Calculated properties

crystal & theory & remark & lg(k_fwd/s⁻¹) at 200 °C & lg(k_fwd/s⁻¹) at 300 °C & lg(k_fwd/s⁻¹) at 400 °C & log10 k_b (s⁻¹ per site, unit coverages) at 300 °C \\
\hline
dissociation of adsorbed CH2CHCH into adsorbed CH2CHC and an adsorbed H atom on Si-terminated PtSi(011) (axes b < a < c) & harmonic transition-state theory on rev-vdW-DF2 & this method missed its lab check on barriers & -9.0 & -5.2 & -2.5 & 3.5 \\